- Si₀.₅Ge₀.₅(100)-(2×1) with its dimer atoms each bearing one F, etch step (*Ge)(*Si)(*SiF)GeF + F(g) → (*Si)(*SiF)GeF2 + *Ge• (F• breaking the Ge-Ge back bond), at a site where one Ge atom starts bonded to F at 1.74, Si at 2.40, Si at 2.47, Ge at 2.44 Å, 1.22 nm² cell: HSE06-D3(BJ)//r2SCAN+rVV10 (remark: not checked against measurements; its electronic state is in doubt; one random arrangement of the alloy) reaction energy ΔE_r from the isolated reactants to the product -2.71 eV
- bare Rh(111) surface, reaction Cl* + AlMe2* → AlMe2Cl (ligand's removal by a reducing agent's fragment; following AlMe2Cl → AlMe2* + Cl*; the grafted Al is bonded to three Rh of the surface), 0.99 nm² cell: RPBE//r2SCAN+rVV10 (remark: not checked against measurements; its electronic state is in doubt; r2SCAN+rVV10's magnetism here may be an artefact) reaction energy with products at infinite separation 0.78 eV, surface reaction energy excluding product desorption 0.03 eV, ΔE_des of the gaseous product 0.75 eV
- bare β-Si₃N₄(0001) surface, reaction SiCl3* → SiCl2* + Cl* (further dissociation; following Si2Cl6 → SiCl3* + SiCl3*; the grafted Si is bonded to one N of the surface; SiCl3 = trichlorosilyl), 1.50 nm² cell: RPBE//r2SCAN+rVV10 (remark: not checked against measurements; the starting surface has a lower form) reaction energy into the product at the optimal site identified -0.73 eV
- SiI₂(ads) → SiI(ads) + I(ads) on HfSi(210) (Si termination, b < c < a setting): rev-vdW-DF2 (remark: not checked against measurements) reaction energy relative to isolated adsorbed species, without coadsorbate interactions -0.08 eV
- the reaction Zr(cyclo[CCHCHCHCH])Cl3* → ZrCl3* + cyclo[CCHCHCHCH]* on Si-terminated ZrSi2(021) (axes c < a < b): r2SCAN+rVV10//rev-vdW-DF2 (remark: this method puts whole depositions too far uphill) reaction energy relative to isolated adsorbed species, without coadsorbate interactions -0.18 eV
- amorphous WO3, reaction W-O + HF → W-F + H-O of one molecule with one W-O bond, mean over 3 typical bonds: r2SCAN+rVV10 (remark: this method missed its lab check on reaction energies; a learned potential made the glass; its cells are open ones, with large voids; the search is unsure in glasses with a metal; at some sites the attacked bond doesn't fully break) E(product) − E(empty glass) − E(free molecule) -0.13 eV
- GeSe₂ in non-crystalline form, reaction Ge-Se + HBr → Ge-Br + H-Se of one molecule with one Ge-Se bond, at one 2.5 Å bond picked for a low transition state, with the attacked Ge bonded to 3 Se, and the leaving Se to 2 Ge at an angle of 93° to the bond: PBE0-D3(BJ) on r2SCAN+rVV10 geometries (remark: the same calculation in r2SCAN+rVV10 missed its lab check on reaction energies; a learned potential made the glass) E(product) − E(empty glass) − E(free molecule) -0.37 eV
- cleavage of SiH₂Cl₂* into SiHCl₂* and H* on CoSi(100) with Co/Si termination and 1.9 preadsorbed Cp per nm², 1.56 nm² cell: optB88-vdW//rev-vdW-DF2 (remark: not checked against measurements) reaction energy relative to isolated adsorbed species, without coadsorbate interactions 0.09 eV
- the reaction Cu(acac)* → Cu(CH3C(O)CHC(CH2)O)* + H* on Al/Cu-terminated η2-CuAl(001) (axes b < c < a), acac: acetylacetonate: RPBE//rev-vdW-DF2 (remark: this method puts whole depositions too far uphill) reaction energy relative to isolated adsorbed species, without coadsorbate interactions -0.26 eV
- surface-fluorinated α-Al₂O₃(0001), 15.3 F nm⁻², ligand transfer F* + GaCl3 → Cl* + GaFCl2, which hands Cl to a top Al atom (originally bonded to 3 O and 3 F), 1.37 nm² cell: r2SCAN+rVV10 (remark: not checked against measurements; a surface atom is also pulled from its site; the product has a lower form) E_rxn, isolated reactants to isolated products 3.22 eV, energy change on desorption of the gaseous product 1.60 eV
- Al(Me-amd)Cl₂ dissociation on Al-terminated Ni₂Al₃(101̄1) (Al(Me-amd)Cl₂* → AlCl₂* + Me-amd*), Me-amd: N,N'-dimethylacetamidinate: optB88-vdW//rev-vdW-DF2 (remark: this method puts whole depositions too far uphill) reaction energy relative to isolated adsorbed species, without coadsorbate interactions 0.24 eV
- reaction Cu(dmap)2* → Cu(CH3N(CH3)CH2CH(CH2)O)(dmap)* + H* on Al-terminated θ-CuAl2(001), dmap: 1-dimethylamino-2-propoxide: rev-vdW-DF2 (remark: this method puts whole depositions too far uphill; a bond is so stretched that an adsorbate may be little more than its pieces) reaction energy relative to isolated adsorbed species, without coadsorbate interactions 0.62 eV
- Hf(NH₃)F₂* → Hf(NH₃)F* + F* on Hf/N-terminated HfN(100): rev-vdW-DF2 (remark: this method puts whole depositions too far uphill) reaction energy relative to isolated adsorbed species, without coadsorbate interactions 0.96 eV
- GeS₂ in non-crystalline form, reaction S-S + HCl → S-Cl + H-S of one molecule with one S-S bond, lowest found in a search over such bonds: r2SCAN+rVV10 (remark: this method missed its lab check on reaction energies; a learned potential made the glass) E(product) − E(empty glass) − E(free molecule) -0.28 eV
- low-cristobalite SiO₂(101) carrying 4.9 single (Q³) SiOH groups per 100 Å², reaction O-Ta(NMe2)4* → O-Ta(NMe2)2(NMeCH2)* + HNMe2 (hydrogen transfer between ligands; following O-H* + Ta(NMe2)5 → O-Ta(NMe2)4* + HNMe2; the grafted Ta is bonded to one O of the surface), 1.63 nm² cell: r2SCAN+rVV10 (remark: not checked against measurements) reaction energy ΔE with the products at infinite separation 1.44 eV, reaction energy at the most stable site found, to the separated products 1.19 eV, surface reaction energy before desorption of the gaseous product 0.83 eV, energy required to desorb the gaseous product 0.60 eV
- SiH₂Cl_ad → SiHCl_ad + H_ad on the (010) facet of ScSi terminated by both Sc and Si (axis lengths c < a < b): RPBE//rev-vdW-DF2 (remark: not checked against measurements; a pose with a barely broken bond is lower) reaction energy relative to isolated adsorbed species, without coadsorbate interactions -0.10 eV